First-principles data

* gas-phase dissociative ionization e⁻ + Ru(dmbd) → Ru⁺ + dmbd + 2 e⁻, dmbd: 2,3-dimethylbutadiene: r²SCAN-D4//ωB97X-D3(BJ) (remark: not checked against measurements; an atom's spin-orbit lowering may be too small) thermochemical threshold at 0 K 10.05 eV
* melt-quenched amorphous InGaZnO<sub>4</sub> (quench rate 270 K/ps), O atom (bonded to 3 In and 1 Zn at 1.89 to 2.32 Å), defect-free, melt-quenched sample 4: HSE06 on r²SCAN geometries (remark: such values missed their lab check; a learned potential made the glass) oxygen-17 quadrupolar coupling C_Q 2.69 MHz
* diamond cubic Si [Fd-3m], interstitial N next to interstitial O, charge 0, spin 1/2, about Cs symmetry, nucleus: Si with 4 Si at 2.34 to 2.36 Å, 3.78 Å from the atom with the most spin, mean of 2 alike: r²SCAN on HSE06 geometries (remark: this charge is never the stable one; the isotropic part lacks core polarization) A<sub>iso</sub>(²⁹Si) -26.3 MHz, b(²⁹Si) (A∥ = a + 2b) -3.57 MHz
* surface reaction CH<sub>2</sub>CH_ads → C<sub>2</sub>H<sub>2</sub>_ads + H_ads on single-crystal Ir(111): RPBE//rev-vdW-DF2 (remark: not checked against measurements) reaction energy with each species adsorbed separately -0.29 eV
* Al(N(CH<sub>3</sub>)<sub>2</sub>)Cl<sub>2</sub>* on Al/Sc-terminated Al<sub>3</sub>Sc(111): detailed balance with unit sticking on r²SCAN+rVV10//rev-vdW-DF2 (remark: the same calculation in rev-vdW-DF2 missed its lab check on binding energies) log10 k<sub>des</sub>(200 °C) in s⁻¹ -3.8, log10 k<sub>des</sub>(300 °C) in s⁻¹ 0.0, log10 k<sub>des</sub>(400 °C) in s⁻¹ 2.6
* LaRhZn [No. 62], r2SCAN-optimized geometry with lattice parameters b < a < c: LAK + Boltzmann transport with a constant mean free path (remark: the same calculation in r2SCAN missed its lab check; so anisotropic that a polycrystal's value can lie far from the mean) Hall carrier concentration n<sub>H</sub> at 295 K (from the magnitude of the mean R<sub>H</sub>) 1.38 ×10²² cm⁻³, carrier Hall mobility normalised to a mean free path of 1 nm at 295 K 1.89 cm²/(V s)
* Cu [Fm-3m], Mg on Cu's site next to a vacancy of Cu, in the lowest form on its migration path: DFT-PBEsol (remark: this method missed its lab check) minimum principal component of the elastic dipole tensor (positive = expansive) -0.7 eV, P<sub>2</sub>, elastic dipole tensor eigenvalue with P<sub>1</sub> ≤ P<sub>2</sub> ≤ P<sub>3</sub> (positive for expansion) 2.1 eV, P<sub>1</sub> (elastic dipole principal values ordered P<sub>1</sub> ≥ P<sub>2</sub> ≥ P<sub>3</sub>, positive for dilatation of the crystal) 3.3 eV
* anatase TiO<sub>2</sub>:In,Mo (2 In and 1 Mo at Ti sites, 8-formula-unit cell), lowest in energy of the arrangements tried, cell shape and volume relaxed, space group P1: r²SCAN+rVV10 (remark: not checked against measurements) avg. bond distance for Ti 1.939 Å, CN_eff(Ti) 5.7, avg. bond distance for In 2.132 Å, CN_eff(In) 5.9, avg. bond distance for Mo 1.890 Å, CN_eff(Mo) 5.5
* Ru(EtCp)(dmpd) adsorbed on Ru(0001), dmpd: 2,4-dimethylpentadienyl: r²SCAN+rVV10//rev-vdW-DF2 (remark: the same calculation in rev-vdW-DF2 missed its lab check; an adsorbed state has a lower form, perhaps behind a barrier) adsorption energy E<sub>ads</sub> (negative = bound) -1.93 eV, formation energy referenced to solid Ru and gas-phase CH<sub>4</sub> and H<sub>2</sub> 13.86 eV
* rhombohedral barium titanium oxide, Cl<sub>i</sub>: DFT-r2SCAN (remark: a lower state may be missing; the guest may have taken a host atom's site; the spin is unsure) no. of unpaired e⁻ (charge +1) 0.0, no. of unpaired e⁻ (charge -1) 0.0
* 2H-aluminum nitride, Pb<sub>Al</sub>, defect charge -1, conc. 1E20 cm-3, w/o free-carrier scattering, directional avg.: r²SCAN + T-matrix and Boltzmann transport (remark: this method missed its lab check on dopants that give free carriers; the defect's scattering is probably a little low) lattice thermal conductivity (LTC) at T = 200 K 108 W/mK, lattice thermal conductivity (LTC) at T = 400 K 79.3 W/mK, lattice thermal conductivity (LTC) at T = 600 K 61.6 W/mK
* Lu-doped wurtzite Ga<sub>0.75</sub>Sc<sub>0.25</sub>N with Lu on 12.5% of cation sites, stress-free, single Ga<sub>30</sub>Sc<sub>12</sub>Lu<sub>6</sub>N<sub>48</sub> special quasirandom structure, lowest-barrier path found without constraints for polarization reversal in 48 formula units: DFT (LDA) (remark: not checked against measurements) ferroelectric switching barrier 70.5 meV per formula unit
* bare monoclinic HfO2(-111), ordered monolayer of the carboxylic acid C3H6O2 (R-COOH → RCOO* + H*, R = ethyl, H* on a surface anion), 2.29 molecules per nm², 1 per cell: rev-vdW-DF2 (remark: not checked against measurements) average reaction energy per adsorbate (uncoated surface and gas as reference, negative = favourable) -2.66 eV, areal reaction energy ΔE/A (uncoated surface and gas as reference, ΔE < 0 favorable) -6.1 eV/nm²
* A-type lanthanum(III) oxide, Zn<sub>La</sub>, total magnetic moment 3 μB for q = +2 and 2 μB for q = +1: HISS (remark: the same atoms are lower as another defect; the spin is unsure; such values missed their lab check) vertical emission energy for recombination of a conduction band electron with the defect in charge state +2 3.60 eV
* Cu<sub>2</sub>O(100) with bridging OH at an areal density of 5.6/nm², standing in for copper's native oxide, reaction [C4H9O3P]H* + Hf(NMe2)4 → [C4H9O3P]Hf(NMe2)3* + HNMe2 (Hf(NMe2)4 = tetrakis(dimethylamido)hafnium) at a full inhibitor layer of butylphosphonic acid (bound by BuPO3H2 + OH* → PC4H10O3* + H2O; 5.6 per nm²), less one molecule per cell,, at a gas pressure of 10 Pa, in a 1.43 nm² simulation cell: transition-state theory on optB88-vdW//r²SCAN+rVV10 (remark: not checked against measurements; a higher saddle may lie on the way; a surface atom is drawn up, over an unknown barrier; from a constrained structure, not a true saddle; includes a rearrangement of the surface; the reference layer relaxed to a lower form; the top may be a constrained point on the way into the layer; with estimated vibrations) Arrhenius activation energy of the reaction from the adsorbed state at 250 °C 2.40 eV, log10 of the forward rate constant from the adsorbed state (s⁻¹) at 250 °C -13.2, log10 of the reactive sticking probability at 250 °C -23.7
* O<sub>3</sub>(ads) on bare β-phase Mo<sub>2</sub>N(001), associative (non-dissociative) adsorption at 0.69 nm⁻²: r²SCAN+rVV10 (remark: this method missed its lab check; the surface is metastable, as it has a lower form; at best metastable, as a reacted form is lower in r2SCAN+rVV10) adsorption energy (negative if bound) -5.32 eV
* the 180° domain wall on (11-20) in wurtzite Zn0.750Ca0.250O, the armchair inversion boundary, one random arrangement of 240 sites: r²SCAN on r²SCAN+rVV10 geometries (remark: not checked against measurements) domain wall formation energy per unit area 151 mJ/m², mean barrier for uniform one-step translation of the domain wall without kinks or nuclei 83 mJ/m²
* gaseous PEt2⁺, cation of: diethylphosphorus: ωB97M-V//ωB97X-D3(BJ) GS spin multiplicity 1
* stepped 4H-SiC(000-1) surface with bilayer steps, H-terminated except at the reaction site, reaction SiCl3CH3(g) → SiCl2CH3* + Cl* (dissociative adsorption; SiCl2CH3 goes to the C atom and Cl to the Si atom) at an atom of a step's edge and the lower terrace's nearest (bare Si and bare C), surface supercell of 2.62 nm²: transition-state theory on RPBE//r²SCAN+rVV10 (remark: r2SCAN+rVV10 missed its lab check on barriers) common logarithm of the barrier-crossing frequency per free site, in s⁻¹, from the gas at 1 Torr and 1100 °C -4.0, common logarithm of the barrier-crossing frequency per free site, in s⁻¹, from the gas at 1 Torr and 1350 °C -3.2, common logarithm of the barrier-crossing frequency per free site, in s⁻¹, from the gas at 1 Torr and 1600 °C -2.7
* C<sub>2</sub>H<sub>6</sub>(ads) on RuAl(100) with Al termination: optB88-vdW//rev-vdW-DF2 (remark: the same calculation in rev-vdW-DF2 missed its lab check) adsorption energy E<sub>ads</sub> (negative = bound) -0.25 eV, reaction energy of formation from gaseous CH<sub>4</sub> and gaseous H<sub>2</sub> 0.46 eV
* argutite (germanium oxide), W<sub>i</sub>: r²SCAN with HSE06 band edges (remark: a lower state may be missing; the guest may have taken a host atom's site; spin-orbit coupling matters here, and is left out; less sure for a partly filled d or f shell; an unsure finite-size correction; the host's gap may be too narrow) transition level ε(+6/+5) measured from the VBM 1.32 eV, transition level ε(+6/+5) measured down from the CBM 2.43 eV
* nickel interstitial in amorphous Si<sub>3</sub>N<sub>4</sub>, mean over the most stable site of each cell: DFT-r2SCAN (remark: not checked against measurements; a learned potential made the glass; the guest binds to a flaw of the glass in some cells) transition level ε(+2/+1) measured from the VBM 0.54 eV, transition level ε(+1/0) measured from the VBM 1.35 eV
* W substituting for In, with H added, near the a-Al<sub>2</sub>O<sub>3</sub>/a-In<sub>3</sub>GaZn<sub>2</sub>O<sub>8</sub> interface, a-In<sub>3</sub>GaZn<sub>2</sub>O<sub>8</sub> side of interface 1, d = 2.5 Å: DFT-HSE06 (remark: one site in one model; not checked against measurements) binding energy of H relative to a free H atom (positive if bound), charge state +3 before and after binding 2.34 eV
* parallel bilayer of ZrS2 on H-MoTe2 sliding from AbA BcA to AbA CaB stacking, site order bottom to top, uppercase = anion, coherently strained layers: DFT (LDA) (remark: not checked against measurements; rough, as the gap is nearly or fully closed; the LDA lacks long-range dispersion) interlayer binding energy (in AbA BcA stacking) 16.54 meV/Å²